DFT results

formula; space group; lab value; theory; remark; theoretical Eg [eV]
VHI4; C2/c; -; r2SCAN+U+rVV10; -; 0.73
In1 Ni1 Sn3; C2/m, no. 12; -; DFT (r2SCAN); -; 0.00
cubic LaTiO3; -; LaTiO3 (orthorhombic perovskite, Pnma): band gap 0.2 eV (Mott gap); hybrid DFT (HSE06); -; 0.00
Cd2 O8 Pd3; R-3m, no. 166; -; hybrid DFT (HSE06); -; 2.57
H1 Si3; R-3m, no. 166; -; hybrid DFT (HSE06); -; 1.45
Cl1 Li4 N1; R-3m, no. 166; -; hybrid DFT (HSE06); -; 2.84
C15H10Cl2N4O2; P-1, no. 2; -; hybrid DFT (HSE06); -; 3.59
RbPuSnSe3; P21/m; -; hybrid DFT (HSE06); -; 1.48
Ag1 La1 Mo2 O8; I-4, no. 82; -; hybrid DFT (HSE06); -; 4.01
BaAg2TiO4; I222; -; hybrid DFT (HSE06); -; 2.03
F5 K1 N1; C2/m, no. 12; -; hybrid DFT (HSE06); -; 4.40
anti-PbO-type CoSe; -; -; hybrid DFT (HSE06); -; 0.06
As1 La2 Pd2 Sb1; P-6m2, no. 187; -; hybrid DFT (HSE06); -; 0.00
Ga2 Ge1 Sr5; I4/mcm, no. 140; -; DFT (r2SCAN); -; 0.00
I6 In1 K2 Rb3; C2/m, no. 12; -; r2SCAN+rVV10; -; 3.29
Cs1 Hg1 Li1 Se2; I-4m2, no. 119; -; hybrid DFT (HSE06); -; 1.76
NaHgAuS2; Pccm; -; hybrid DFT (HSE06); -; 2.58
Li1 O6 Pr2 Rh1; P21/c, no. 14; -; hybrid DFT (HSE06); 4f levels left out; 1.20
Co1 Ir3; I4/mmm, no. 139; -; hybrid DFT (HSE06); -; 0.00
NaNi2(SeO4)2(OH)·H2O; Cm, no. 8; -; hybrid DFT (HSE06); -; 4.69
CaTi2TeO8; C2/m; -; hybrid DFT (HSE06); -; 3.69
LaZn2Al5; Immm; -; DFT (r2SCAN); -; 0.00
C8H18BrNO2SZn; P-1; -; hybrid DFT (HSE06); -; 5.56
Cs2Zn3Te4; Ibam; -; r2SCAN+rVV10; -; 2.07